Simulation summary

| Compound | Symmetry | System | Method | Remark | Result |
|---|---|---|---|---|---|
| GdScS3 | Pnma | at 600 K | r2SCAN | - | lattice thermal conductivity within one 100 nm grain (a) 1.1 W/(m K); lattice thermal conductivity within one 100 nm grain (b) 1.1 W/(m K); lattice thermal conductivity within one 100 nm grain (c) 0.95 W/(m K) |
| cristobalite-type BPO4 | I-4 | holes | r2SCAN + SOC | - | Seebeck coefficient at 900 K (doping 1e+18 per cm³) 922 μV/K; Seebeck coefficient at 900 K (doping 1e+19 per cm³) 724 μV/K; Seebeck coefficient at 900 K (doping 1e+20 per cm³) 526 μV/K; Seebeck coefficient at 900 K (doping 1e+21 per cm³) 327 μV/K |
| TiSiTe3 | R-3 | - | r2SCAN+rVV10 | without LO-TO splitting | highest zone-center phonon 512 cm-1 |
| Mg2SnSiP4 | I-4 | - | r2SCAN | - | static dielectric constant 10.5 |
| InAl3N4 | Cm | at 600 K | r2SCAN | - | frequency below which heat is carried (50%) 99 cm-1; frequency below which heat is carried (90%) 335 cm-1 |
| ZrHf₂S₆ | C2/m | evaluated at temperature T = 300 K | r2SCAN+rVV10 | - | lattice thermal conductivity within one 100 nm grain (a) 2.7 W/(m K); lattice thermal conductivity within one 100 nm grain (b) 6.7 W/(m K); lattice thermal conductivity within one 100 nm grain (c) 2.3 W/(m K) |
| BeSnAsP | Cc | - | HSE06 + SOC | - | undoped conductivity over relaxation time (best conducting, 900 K) 0.0027 ×10¹⁸ per Ω m s; undoped conductivity over relaxation time (second, 900 K) 0.0019 ×10¹⁸ per Ω m s; undoped conductivity over relaxation time (third, 900 K) 0.00085 ×10¹⁸ per Ω m s |
| Cu₂TeS₃ | Cc | - | r2SCAN | - | elastic constant (C46) -9.3 GPa |
| Pb₃Zn₃WO₁₄P₂ | P321 | - | r2SCAN | signs depend on the cell's orientation | electrons' part of the Pockels coefficient (r11) 0.74 pm/V; electrons' part of the Pockels coefficient (r41) 0.00 pm/V |
| VCuAgO₄ | I4̄ | evaluated at temperature T = 300 K | r2SCAN | - | frequency below which heat is carried in 100 nm grains (50%) 72 cm-1; frequency below which heat is carried in 100 nm grains (90%) 236 cm-1 |
| Ba3Se2S | C2/c | - | r2SCAN and r2SCAN+rVV10 | - | electronic permittivity 4.67; ionic permittivity 7.65; refractive index 2.16; birefringence 0.000; reflectance below the gap 0.135; electronic polarisability 27.5 Å³ per formula unit |
| Li2BaCd2Ge2 | R-3m | - | HSE06 + SOC | - | undoped conductivity over relaxation time (300 K) 140 ×10¹⁸ per Ω m s; undoped conductivity over relaxation time (600 K) 140 ×10¹⁸ per Ω m s; undoped conductivity over relaxation time (900 K) 140 ×10¹⁸ per Ω m s |
| IrNbSi | Pnma | - | HSE06 + SOC | - | undoped conductivity over relaxation time (a, 300 K) 62 ×10¹⁸ per Ω m s; undoped conductivity over relaxation time (a, 600 K) 61 ×10¹⁸ per Ω m s; undoped conductivity over relaxation time (a, 900 K) 60 ×10¹⁸ per Ω m s; undoped conductivity over relaxation time (b, 300 K) 76 ×10¹⁸ per Ω m s; undoped conductivity over relaxation time (b, 600 K) 79 ×10¹⁸ per Ω m s; undoped conductivity over relaxation time (b, 900 K) 84 ×10¹⁸ per Ω m s |
| Zr₂As₂O₁₂S | Cc | - | r2SCAN | signs depend on the cell's orientation | Pockels coefficient (r21) -0.43 pm/V; Pockels coefficient (r23) 0.26 pm/V; Pockels coefficient (r33) 0.13 pm/V; Pockels coefficient (r51) 0.02 pm/V |
| YB₃O₆ | Ibam | - | r2SCAN | - | energy above hull 0.0 meV/atom; cohesive energy 6.94 eV/atom; density 3.69 g/cm³ |
| Ba2ZnMoO6 | Fm-3m | at 600 K | r2SCAN | - | median free path (heat carriers) 4.7 nm; median speed (heat carriers) 2.8 km/s; median lifetime (heat carriers) 2.0 ps |
| SnWO4 | P213 | - | r2SCAN | - | vibrational free energy (50 K) 61 meV/atom; vibrational free energy (100 K) 58 meV/atom; vibrational free energy (200 K) 42 meV/atom; vibrational free energy (298 K) 17 meV/atom; vibrational free energy (600 K) -94 meV/atom; vibrational free energy (1000 K) -297 meV/atom |
| K2MoCl6 | C2/m | - | r2SCAN+U+rVV10 and HSE06 | has imaginary modes | static dielectric constant 6.7 |
| In3SeF7 | P3m1 | - | r2SCAN+rVV10 and r2SCAN | - | strongest infrared line 459 cm-1; strongest infrared line's intensity 1007 km/mol; total infrared intensity 2338 km/mol; highest polar longitudinal frequency 519 cm-1 |
| MnAg₂S₃ | Cc | - | r2SCAN | - | mean phonon frequency (Ag) 72 cm-1; mean phonon frequency (Mn) 197 cm-1; mean phonon frequency (S) 214 cm-1 |
| Ag2ZnSiTe4 | I-4 | - | r2SCAN + SOC | The undoped crystal's own electrons and holes change the coefficient by 10 μV/K or more up to 10¹⁸ per cm³ at 900 K, and the second set's often at heavier doping and lower temperature too. Those values hang on the gap, and on giving electrons and holes the same relaxation time. r2SCAN usually makes a gap too narrow. HSE06 gives these bands a gap of 1.38 eV | undoped Seebeck coefficient (a, 600 K) -357 μV/K; undoped Seebeck coefficient (a, 900 K) -184 μV/K; undoped Seebeck coefficient (c, 600 K) -208 μV/K; undoped Seebeck coefficient (c, 900 K) -17 μV/K |
| SnInCu | F4̄3m | - | r2SCAN | - | resistivity at 300 K 8.0 μΩ cm |
| Cu2MgGeTe4 | I-42m | holes | HSE06 + SOC | - | highest power factor over relaxation time (300 K) 5.4 ×10¹⁰ W/(m K² s); highest power factor over relaxation time (600 K) 15 ×10¹⁰ W/(m K² s); highest power factor over relaxation time (900 K) 30 ×10¹⁰ W/(m K² s) |
| Cr₂MgSrO₈ | P3̄m1 | electrons as charge carriers | HSE06 + SOC | The electrons are so heavy that they may hop rather than move in bands, which the calculation assumes | Seebeck coefficient at 900 K (doping 1e+18 per cm³) -860 μV/K; Seebeck coefficient at 900 K (doping 1e+19 per cm³) -662 μV/K; Seebeck coefficient at 900 K (doping 1e+20 per cm³) -463 μV/K; Seebeck coefficient at 900 K (doping 1e+21 per cm³) -264 μV/K |